First-principles data

an N vacancy decorated with 2 H atoms in the interfacial region of SiO₂ on the polar faces of GaN (in the GaN, 1.3 Å away from interface 1 with SiO₂, gallium face (0001)) was studied in HISS (remark: one site in one model; the passivant doesn't stay bonded at the defect; the defect moves or rebonds away from this site; includes a wider rearrangement of the stack; its depth differs with its charge; the same calculation in HSE06 missed its lab check), where its (+5/+1) charge transition level above the VBM of GaN equals 1.71 eV.

interstitial O near the Al₂O₃/GaN(0001) interface (3.8 Å into the amorphous Al2O3 from interface 1, the Ga face, (0001), of GaN against Al2O3, bonded to 2 Al + 1 Ga at charge 0, bonded to 2 Al + 1 Ga at charge -2) was studied in HSE06 (remark: one site in one model; includes a wider rearrangement of the stack; the defect moves or rebonds away from this site; this method missed its lab check), where its (0/-2) charge transition level above the VBM of GaN equals 0.95 eV, its EC − Et (0/-2, GaN) equals 2.26 eV, its thermodynamic charge-state transition energy (0/-2) measured from the valence band top of amorphous Al₂O₃ equals 1.49 eV and its separation between the amorphous Al₂O₃ conduction-band edge and the 0/-2 trap level, EC − Et equals 3.95 eV.